Computed values

compound, system, theory, remark, result
gas-phase dissociative electron attachment e⁻ + GaMe2(nBu) → GaMe2⁻ + nBu, -, r2SCAN-D4//ωB97X-D3(BJ), not checked against measurements, thermodynamic threshold energy at 0 K 1.92 eV
amorphous HfO₂ film surface carrying 6.7 fluorine atoms per nm², "reaction Hf* + F* + Zn(C2H5)2(g) → Hf(C2H5)* + ZnF(C2H5)(g) at a top Hf atom (originally bonded to 5 F and 1 O), periodic surface cell, 1.19 nm² in area", r2SCAN+rVV10, "not checked against measurements; one patch of a glass that a learned potential made; the surface is metastable, as it has a lower form", ΔE_uptake of the ligand 1.04 eV
"SiMe3(OEt) adsorbed on TiN(111), with a full layer of O in the places of the next N", "undissociated, 1.08 molecules/nm²", r2SCAN+rVV10, not checked against measurements; an idealized termination; a bond of the surface opens, "adsorption energy, negative when adsorption is favourable -1.00 eV"
"surface reaction C₂H₄_ads → CH₂CH_ads + H_ads on NiAl(110), Al/Ni termination", -, optB88-vdW//rev-vdW-DF2, the same calculation in rev-vdW-DF2 missed its lab check, activation energy (Ea) relative to the adsorbed reactant state 1.01 eV; transition-state energy relative to the gas-phase reactant 0.57 eV
amorphous form of InGaZnO₄, "Ga atom (bonded to 4 O; 2.96 Å from the defect) at an O vacancy (charge 0; the missing O was bonded to 1 In and 2 Ga; nearest metals Ga at 1.9 Å, In at 2.2 Å, Ga at 3.0 Å, In at 3.0 Å and Zn at 3.5 Å)", r²SCAN, not checked against measurements; a learned potential made the glass; includes a lasting rearrangement of the glass; with the core hole its sign may differ, initial-state Ga 1s core-level binding energy shift relative to the Ga average in the defect-free film -0.03 eV; initial-state Ga 1s core-level binding energy shift relative to the same atom in the defect-free structure 0.15 eV
gas-phase dissociation Mg(NH2)(NEtMe) → Mg(NEtMe) + NH2, -, PBE0-D3(BJ)//ωB97X-D3(BJ), not checked against measurements, BDE at 0 K 3.40 eV
reaction IrOF(g) + e⁻ → IrO⁻(g) + F(g), -, r2SCAN-D4//ωB97X-D3(BJ), not checked against measurements, thermodynamic threshold energy at 0 K 3.21 eV
gas-phase reaction e + SiClBr → SiBr + Cl⁺ + 2e, -, PBE0-D3(BJ)//ωB97X-D3(BJ), not checked against measurements, thermodynamic threshold energy at 0 K 17.32 eV
c-Si, "Te_Si-Oᵢ pair, charge +2, atom: Si with 1 O at 1.60 Å, 2 Si at 2.31 Å and 1 Te at 2.62 Å, 1.6 Å from the defect", HSE06 ΔSCF on r2SCAN geometries, such values missed their lab check; one k-point can split like atoms by about 0.3 eV; the frozen core may make Si's shifts 10 to 20% too large, Si 2p core-electron binding energy shift (ΔCEBE) relative to the pristine lattice 1.99 eV
amorphous SiO₂ (densified), "one Xe atom, one amorphous cell, at its Si8O8 ring bottleneck, nearest atom 1.69 Å from the center in the gas-free matrix, minimum penetrant–matrix distance Xe–O 2.70 Å", rev-vdW-DF2 on r2SCAN+rVV10 geometries, not checked against measurements; the glass is a bond-switching model, "percolation barrier for permeation through the glass, measured from the free gas 4.19 eV; overall diffusion barrier along the optimal minimum-energy path (MEP) through the glass, referenced to the lowest-energy site 3.78 eV"
clean Si(001)-(2×1), "neutral As atom on Si's site, slab model with a 2.36 nm² lateral cell", HSE06-D3(BJ)//r2SCAN+rVV10, r2SCAN+rVV10 missed its lab check; its electronic state is in doubt, E(layer 6) − E(layer 9) -0.13 eV
"m-Hf₀.₅Zr₀.₅O₂ (011) slab in vacuum (P21/c, 8 cation layers)", "Hf planes alternating with Zr planes, H₂O coverage: 1 per 38 Å² cell on each face", r2SCAN on r2SCAN+rVV10 geometries, not checked against measurements, excess energy over the bulk monoclinic (P21/c) polymorph and free H₂O molecules at 0 K 209.6 meV per cation
symmetric [001] tilt boundary Σ5(210) in fcc Rh, -, PBEsol + Landauer transport, the same calculation in r2SCAN missed its lab check, "ASR (area-specific resistance) 0.318 fΩ m²; mean electron reflection probability 42.7 %; area-normalised Landauer conductance, G/A 1.343 ×10¹⁵ S/m²"
elementary step CH₃N(C)CH₂* + * → CH₃N(C)CH* + H* on Co(0001), -, optB88-vdW//rev-vdW-DF2, not checked against measurements, "surface reaction energy ΔE, each adsorbate in its own cell 0.08 eV"
amorphous In-Ga-Zn oxide (In:Ga:Zn = 2:2:1), "O atom (bonded to 3 In and 1 Ga at 1.87 to 2.55 Å), defect-free, quenched sample 3", r2SCAN with semicore states, such values missed their lab check; a learned potential made the glass, ¹⁷O QCC (C_Q) 3.99 MHz
"hydroxylated MgO(111), with 13.1 bridging OH per nm²", "gain peak (mostly the symmetric C-H stretch of CH3 bonded to Si) in the infrared difference spectrum (after less before, reacting groups only, field normal to the surface, 20 cm-1 line width) of the step O-H* + SiMe3(NMe2) → O-SiMe3* + HNMe2, computational cell 0.9 nm² in area", r2SCAN+rVV10, not checked against measurements; the product may have lower forms, increase in infrared intensity per cell (equivalent single line of the same height) 3.2 km/mol